First-principles data

| Compound | Theory | Remark | Result |
|---|---|---|---|
| GaN channel with an amorphous Be₂Ta₂O₇ dielectric | r2SCAN | a learned potential made the glass | density of the insulating layer 5.757 g cm⁻³; relative permittivity of the insulating film at optical frequencies 3.471 |
| amorphous Ta2O5 on InGaP2 | r2SCAN | a learned potential made the glass; this method failed its lab check | density of the insulating layer 6.855 g cm⁻³; relative permittivity of the insulating film at optical frequencies 3.909 |
| 4H-SiC channel with an amorphous Zn₀.₇Ti₀.₃O₁.₃ dielectric | r2SCAN | a learned potential made the glass | density of the insulating layer 4.759 g cm⁻³; relative permittivity of the insulating film at optical frequencies 4.250 |
| GaN channel with an amorphous Zn₀.₇Zr₀.₃O₀.₇₉N₀.₃₄ dielectric | r2SCAN | a learned potential made the glass | density of the insulating layer 5.260 g cm⁻³; relative permittivity of the insulating film at optical frequencies 4.838 |
| single-layer WSe₂ channel with an amorphous B₀.₇La₀.₃O₁.₅ dielectric | r2SCAN | a learned potential made the glass; this method failed its lab check | density of the insulating layer 3.626 g cm⁻³; relative permittivity of the insulating film at optical frequencies 2.807 |
| 4H-SiC channel with an amorphous P₀.₆Mg₀.₄O₁.₆₃N₀.₁₈ dielectric | r2SCAN | a learned potential made the glass | density of the insulating layer 2.210 g cm⁻³; relative permittivity of the insulating film at optical frequencies 2.177 |
| amorphous MgO on InGaSb2 | r2SCAN | a learned potential made the glass; this method failed its lab check | density of the insulating layer 2.906 g cm⁻³; relative permittivity of the insulating film at optical frequencies 2.899 |
| Ge channel with an amorphous Zr₀.₈Al₀.₂O₁.₃₈N₀.₃₅ dielectric | r2SCAN | a learned potential made the glass; this method failed its lab check | density of the insulating layer 4.844 g cm⁻³; relative permittivity of the insulating film at optical frequencies 4.697 |
| amorphous Ga0.8Al0.2O1.5 on GaN | r2SCAN | a learned potential made the glass | density of the insulating layer 4.537 g cm⁻³; relative permittivity of the insulating film at optical frequencies 3.220 |
| amorphous Lu2Zr2O7 on GaN | r2SCAN | a learned potential made the glass | density of the insulating layer 7.230 g cm⁻³; relative permittivity of the insulating film at optical frequencies 4.061 |
| amorphous P2O5 on 4H-SiC | r2SCAN | a learned potential made the glass | density of the insulating layer 1.923 g cm⁻³; relative permittivity of the insulating film at optical frequencies 1.993 |
| 4H-SiC channel with an amorphous Ga₀.₉Ba₀.₁O₁.₄₅ dielectric | r2SCAN | a learned potential made the glass | density of the insulating layer 4.756 g cm⁻³; relative permittivity of the insulating film at optical frequencies 3.195 |
| GaN channel with an amorphous Ge₀.₆Sc₀.₄O₁.₈ dielectric | r2SCAN | a learned potential made the glass | density of the insulating layer 3.742 g cm⁻³; relative permittivity of the insulating film at optical frequencies 3.105 |
| GaN channel with an amorphous Ca₀.₆Ti₀.₄O₁.₄ dielectric | r2SCAN | a learned potential made the glass | density of the insulating layer 3.073 g cm⁻³; relative permittivity of the insulating film at optical frequencies 3.454 |
| InSb channel with an amorphous Al₀.₅Hf₀.₅O₁.₂₇N₀.₃₂ dielectric | r2SCAN | a learned potential made the glass; this method failed its lab check | density of the insulating layer 6.585 g cm⁻³; relative permittivity of the insulating film at optical frequencies 3.885 |
| Ge₇Sn channel with an amorphous Ho₂O₃ dielectric | r2SCAN | a learned potential made the glass; this method failed its lab check | density of the insulating layer 8.359 g cm⁻³; relative permittivity of the insulating film at optical frequencies 3.783 |
| 4H-SiC channel with an amorphous Hf₀.₉Si₀.₁O₁.₄₅N₀.₃₆ dielectric | r2SCAN | a learned potential made the glass | density of the insulating layer 8.621 g cm⁻³; relative permittivity of the insulating film at optical frequencies 4.450 |
| GaN channel with an amorphous P₀.₈Hf₀.₂O₁.₇₅N₀.₄₄ dielectric | r2SCAN | a learned potential made the glass | density of the insulating layer 3.095 g cm⁻³; relative permittivity of the insulating film at optical frequencies 2.506 |
| InP channel with an amorphous Sn₀.₇Nb₀.₃O₂.₁₅ dielectric | r2SCAN | a learned potential made the glass; this method failed its lab check | density of the insulating layer 5.064 g cm⁻³; relative permittivity of the insulating film at optical frequencies 3.768 |
| GaN channel with an amorphous Mg₀.₅Si₀.₅O₀.₉₁N₀.₃₉ dielectric | r2SCAN | a learned potential made the glass | density of the insulating layer 2.717 g cm⁻³; relative permittivity of the insulating film at optical frequencies 2.877 |
| Si channel with an amorphous Be₀.₅Hf₀.₅O₀.₉₁N₀.₃₉ dielectric | r2SCAN | a learned potential made the glass; this method failed its lab check | density of the insulating layer 7.289 g cm⁻³; relative permittivity of the insulating film at optical frequencies 4.401 |
| SiGe channel with an amorphous Lu₂O₃ dielectric | r2SCAN | a learned potential made the glass; this method failed its lab check | density of the insulating layer 9.266 g cm⁻³; relative permittivity of the insulating film at optical frequencies 3.665 |
| GaN channel with an amorphous Si₀.₈P₀.₂O₂.₁ dielectric | r2SCAN | a learned potential made the glass | density of the insulating layer 2.182 g cm⁻³; relative permittivity of the insulating film at optical frequencies 2.102 |
| 4H-SiC channel with an amorphous ZrₓHf₁₋ₓO₂ (x = 0.8) dielectric | r2SCAN | a learned potential made the glass | density of the insulating layer 6.106 g cm⁻³; relative permittivity of the insulating film at optical frequencies 4.510 |
| amorphous Ge0.6Mg0.4O1.6 on 4H-SiC | r2SCAN | a learned potential made the glass | density of the insulating layer 3.734 g cm⁻³; relative permittivity of the insulating film at optical frequencies 2.786 |
| amorphous Hf0.6Zr0.4O2 on Ge | r2SCAN | a learned potential made the glass; this method failed its lab check | density of the insulating layer 7.466 g cm⁻³; relative permittivity of the insulating film at optical frequencies 4.256 |
| amorphous Hf0.8Mg0.2O1.1N0.47 on GaN | r2SCAN | a learned potential made the glass | density of the insulating layer 8.526 g cm⁻³; relative permittivity of the insulating film at optical frequencies 4.753 |
| 4H-SiC channel with an amorphous In₀.₇Ti₀.₃ON₀.₄₃ dielectric | r2SCAN | a learned potential made the glass | density of the insulating layer 5.575 g cm⁻³ |
| GaN channel with an amorphous SrZrO₃ dielectric | r2SCAN | a learned potential made the glass | density of the insulating layer 4.592 g cm⁻³; relative permittivity of the insulating film at optical frequencies 3.536 |
| GaN channel with an amorphous Mg₀.₅Si₀.₅O₁.₀₉N₀.₂₇ dielectric | r2SCAN | a learned potential made the glass | density of the insulating layer 2.666 g cm⁻³; relative permittivity of the insulating film at optical frequencies 2.708 |
| amorphous Ho0.9Ga0.1O1.5 on GaN | r2SCAN | a learned potential made the glass | density of the insulating layer 8.226 g cm⁻³; relative permittivity of the insulating film at optical frequencies 3.767 |
| 3C-SiC channel with an amorphous Si₀.₈Sr₀.₂O₁.₈ dielectric | r2SCAN | a learned potential made the glass; this method failed its lab check | density of the insulating layer 2.600 g cm⁻³; relative permittivity of the insulating film at optical frequencies 2.250 |